Simulation summary

crystal; space group; theory; remark; magnetic moment [μB per atom]
Mg3VS4; P-6m2, no. 187; r2SCAN+rVV10; -; 0.00
SrPt2As2; I4/mmm, no. 139; r²SCAN; -; 0.00
olivine-type NaSmGeO4; -; HSE; 4f moments left out; 0.00
Ta2VO6; P42/mnm, no. 136; r²SCAN; -; 0.00
W6O15N; Pmma, no. 51; r²SCAN; the magnetic order is undecided; 0.03
Nb5BeSi2; I4/mcm, no. 140; GGA-PBEsol; -; 0.00
Ti2Nb3Co4CuGe5; R3m; r²SCAN; -; 0.00
MgTiIrO6; P42nm; r2SCAN+U; -; 0.00
TaCoNiB2; I-4m2, no. 119; r²SCAN; -; 0.00
NaSc2AsS2; R3m; r²SCAN; -; 0.00
YSiS; P3m1, no. 156; r²SCAN; -; 0.00
HgW2Se4; P-3m1, no. 164; r2SCAN+rVV10; -; 0.00
NaNO; C2/m, no. 12; r2SCAN+rVV10; -; 0.00
Th5SnSi2; I4/mcm, no. 140; r²SCAN; -; 0.00
K14Cu12O13; Pm-3m, no. 221; r2SCAN+U; -; 0.00
Ta4MoSe10; P-3m1, no. 164; r2SCAN+rVV10; the magnetic order is undecided; 0.11